First-principles data

Q: What does DFT-r2SCAN give for tetragonal CaCo2Zn9 in I41/amd?
A: The mean Ca Bader volume is 14.1 Å3, the mean Co Bader volume is 14.2 Å3 and the mean Zn Bader volume is 15.2 Å3.

Q: What does DFT-HSE06 give for orthorhombic Ag2HgSCl2 in Cmc21?
A: The computed VBM–CBM gap is 2.48 eV.

Q: What does DFT-r2SCAN give for monoclinic FePt2 in C2/m?
A: The net magnetization is 1.34 μB per atom.

Task: estimate the DFT-HSE06 result for triclinic NaFe2Mo3O12 in P-1.
Answer: computed VBM–CBM gap 0.96 eV

Task: estimate the DFT-r2SCAN result for monoclinic Sc2TiP3 in C2/m.
Answer: DOS at the Fermi level 0.37 per eV per atom

Task: estimate the r2SCAN+rVV10 result for rhombohedral Ca3La5Se8 in R-3m.
Answer: Ca–Se nearest-neighbor distance 2.95 Å and La–Se nearest-neighbor distance 3.01 Å

Q: What does DFT-r2SCAN give for orthorhombic PdIn5 in Pmma?
A: The Pd 4d partial density of states at the Fermi level per eV per Pd atom is 0.19, the In 5s partial density of states at the Fermi level per eV per In atom is 0.12 and the In 5p partial density of states at the Fermi level per eV per In atom is 0.24.

Task: estimate the DFT-r2SCAN result for tetragonal Hf2ZrTiN in P4/mmm.
Answer: interband ε2 averaged over 800–2500 nm 39

Q: What does DFT-r2SCAN give for tetragonal CuGa2O4 in P4122?
A: The separation of the two highest valence bands in the VBM spin channel is 0.00 eV.

Q: What does DFT-r2SCAN give for Pt3InO6 in Cmmm?
A: The CIELAB lightness is 64, the CIELAB a* (+ red, − green) is 1, the CIE 1976 b* coordinate is 2 and the CIELAB chroma is 3.

Q: What does DFT-r2SCAN give for Mg5Rh6Zn in Immm?
A: The ΔHf is -0.46 eV atom⁻¹.

Q: What does DFT-r2SCAN give for orthorhombic SmNiGe3 in Cmmm?
A: The absorption cross section per unit volume of a small sphere in water from 400 to 700 nm is 14 μm²/μm³ and the absorption cross section per unit volume of a small sphere in water from 700 to 1350 nm is 4.4 μm²/μm³.